Calculated properties

At the PBEsol level, a neutral Sb-on-Al antisite (site 4 of 5) in InAl5P5Sb (space group Cm) (36-atom cell, from the pure elements) shows an energy of formation of 2.1 eV.
According to revTPSS, Pb4S3Se2Sn (space group Imm2) (remark: doubtful: it includes the strain energy of another functional's geometry) has a heat of formation of -0.5 eV per atom.
At the SCAN+rVV10 level, the (100) Pt2ScZn surface (space group I-4m2) (t_film = 5.7 Å) shows a density of states within about 0.2 eV of the Fermi energy of 0.650 states/eV per atom.
According to N12, the (100) Al4Ge2RhY2 surface (space group I4/mmm) (t_film = 4.2 Å) (remark: doubtful: it includes the strain energy of another functional's geometry) has a specific surface energy of 1.5 J/m2.